Within HSE06 on r2SCAN+rVV10 geometries, a t-HfO2 (001) slab in vacuum (P42/nmc, 6 cation layers) (Miller indices refer to a 3.6 × 3.6 × 5.2 Å cell, 2×1 supercell, clean surfaces) (remark: not checked against measurements; it may have no barrier to the lower form; only metastable) is found to have an E_surf (mean of both faces) of 1.32 J/m^2, an energy with respect to the bulk monoclinic (P21/c) phase of 502.7 meV per cation and a magnitude of the vacuum-level offset between the two faces of 0.00 eV.

Within HSE, a molybdenum-for-yttrium substitution in YAG (Al5Y3O12) (#230) (remark: less sure for a partly filled d or f shell; the host's gap may be too narrow) is found to have a charge-state transition level (+3/+2) referenced to the VBM of 0.58 eV, a charge-state transition level (+3/+2) under the CBM of 5.72 eV, a charge-state transition level (+2/+1) referenced to the VBM of 2.01 eV, a charge-state transition level (+2/+1) under the CBM of 4.28 eV, a charge-state transition level (+1/0) referenced to the VBM of 3.82 eV and a charge-state transition level (+1/0) under the CBM of 2.48 eV.